DFT results

A neutral calcium vacancy in Ca2Zn4Ga3Si (calcium zinc gallium silicide) (P-4m2) (30-atom supercell, referenced to the pure elements) was studied in PET-OMat-S (machine-learned potential), where its defect formation enthalpy ΔHf equals 2.69 eV.
A neutral W vacancy in W3Mo3Al2 (R32) (32-atom cell, from the pure elements) was studied in rev-vdW-DF2 (remark: doubtful: it includes the strain energy of another functional's geometry), where its defect formation enthalpy ΔHf equals 3.36 eV.
A neutral palladium vacancy (site 5 of 7) in Fe3Pd13 intermetallic (Amm2) (Pd-rich environment, 32 atoms per supercell) was studied in PBEsol, where its defect formation enthalpy ΔHf equals 1.73 eV.
Within r²SCAN+rVV10, a neutral Ga-on-Pd antisite in PdNi3Ga3Al (R3) (32-atom cell, from the pure elements) is found to have a defect formation enthalpy ΔHf of 1.44 eV.
Within HSE06, a neutral interstitial oxygen atom in CrPt3 intermetallic (I4/mmm) (Cr-rich environment, 32 atoms per supercell) (remark: doubtful: it includes the strain energy of another functional's geometry) is found to have a defect formation enthalpy ΔHf of 1.90 eV.
A neutral niobium vacancy (site 2 of 3) in Nb10Ge7 (niobium germanide) (P-31m) (Ge-rich environment, 34 atoms per supercell) was studied in HSE06 (remark: doubtful: it includes the strain energy of another functional's geometry), where its defect formation enthalpy ΔHf equals 1.27 eV.
A neutral indium vacancy (site 2 of 7) in In7GaTe3Se5 (P3m1) (48-atom supercell, referenced to the pure elements) was studied in r²SCAN+D3(BJ), where its defect formation enthalpy ΔHf equals 2.15 eV.
Within optB88-vdW, a neutral silicon vacancy in CaPd2GeSi (P4/nmm) (40-atom supercell, referenced to the pure elements) (remark: doubtful: it includes the strain energy of another functional's geometry) is found to have a defect formation enthalpy ΔHf of 1.71 eV.
Within optB88-vdW, a neutral niobium vacancy in PtNb2S4Se2 (C2/m) (27-atom supercell, referenced to the pure elements) (remark: doubtful: it includes the strain energy of another functional's geometry) is found to have a defect formation enthalpy ΔHf of 6.18 eV.
A neutral F vacancy (site 2 of 2) in Rb3BiF6 (R3) (30-atom cell, from the pure elements) was studied in PBEsol, where its defect formation enthalpy ΔHf equals 5.12 eV.
Within PBEsol, a neutral interstitial hydrogen atom in D019 Mg3Y (Mg-rich environment, 24 atoms per supercell) is found to have a defect formation enthalpy ΔHf of -0.62 eV.
A neutral Zn interstitial in Cu3AsS4 (P-43m) (32-atom cell, from the pure elements) was studied in BEEF-vdW (remark: doubtful: it includes the strain energy of another functional's geometry), where its defect formation enthalpy ΔHf equals 0.88 eV.
Within LAK, a neutral bismuth-on-tellurium antisite defect (next to 2 Bi and 1 Sb) in a sheet of Bi2Sb2S3Te3 (20-atom supercell, referenced to the pure elements) (remark: doubtful: it includes the strain energy of another functional's geometry) is found to have a defect formation enthalpy ΔHf of 0.85 eV.
Within r²SCAN+SOC, a neutral zirconium vacancy (site 1 of 4) in Zr2B (zirconium boride) (R3m) (Zr-rich environment, 24 atoms per supercell) (remark: doubtful: it includes the strain energy of another functional's geometry) is found to have a defect formation enthalpy ΔHf of 4.04 eV.
Within SG4, a neutral magnesium vacancy (site 3 of 3) in CaMg6Cu6 intermetallic (C2/m) (26-atom supercell, referenced to the pure elements) (remark: doubtful: it includes the strain energy of another functional's geometry) is found to have a defect formation enthalpy ΔHf of 1.16 eV.
A neutral Tc vacancy (6-fold site) in Tc2P3 (C2/m) (30-atom cell, P-rich) was studied in HSE06 (remark: doubtful: it includes the strain energy of another functional's geometry), where its defect formation enthalpy ΔHf equals 2.16 eV.
A neutral Hf vacancy (next to 1 N and 2 O) in Hf4NO (P-1) (36-atom cell, from the pure elements) was studied in HSE06 (remark: doubtful: it includes the strain energy of another functional's geometry), where its defect formation enthalpy ΔHf equals 3.37 eV.
A neutral Ni vacancy in Y2RuNi (Fm-3m) (32-atom cell, from the pure elements) was studied in r2SCAN, where its defect formation enthalpy ΔHf equals 0.64 eV.
A neutral carbon vacancy (site 2 of 2) in Nb2CN (P3m1) (32-atom supercell, referenced to the pure elements) was studied in r²SCAN+SOC, where its defect formation enthalpy ΔHf equals 1.29 eV.
Within OFR2, a neutral copper-on-hafnium antisite defect in HfCu4Al intermetallic (F-43m) (48-atom supercell, referenced to the pure elements) (remark: doubtful: it includes the strain energy of another functional's geometry) is found to have a defect formation enthalpy ΔHf of 0.46 eV.
A neutral interstitial hydrogen atom in NaYO2 (sodium yttrium oxide) (C2/c) (32-atom supercell, referenced to the pure elements) was studied in LDA (remark: doubtful: it includes the strain energy of another functional's geometry), where its defect formation enthalpy ΔHf equals 2.20 eV.
Within r²SCAN+D4, a neutral Ba vacancy in Ba2Ag2AsSb (P-6m2) (24-atom cell, from the pure elements) (remark: doubtful) is found to have a defect formation enthalpy ΔHf of 4.33 eV.
A neutral aluminum-on-gallium antisite defect in GaAl5Sb6 (gallium aluminum antimonide) (Pmm2) (48-atom supercell, referenced to the pure elements) was studied in r²SCAN+D3(BJ), where its defect formation enthalpy ΔHf equals -0.06 eV.
A neutral tantalum-on-niobium antisite defect (site 1 of 2) in TaNb2MoS8 (tantalum niobium molybdenum sulfide) (Cm) (24-atom supercell, referenced to the pure elements) was studied in HSE06+D3(BJ) (remark: doubtful: it includes the strain energy of another functional's geometry), where its defect formation enthalpy ΔHf equals -0.09 eV.